Computed values

| formula | space group | theory | calculated VBM–CBM gap [eV] |
|---|---|---|---|
| Fe5Pt3 | I4/mmm | PBEsol+DMFT | 0.00 |
| Co2Cu2Ni3 | Cm | BEEF-vdW | 0.00 |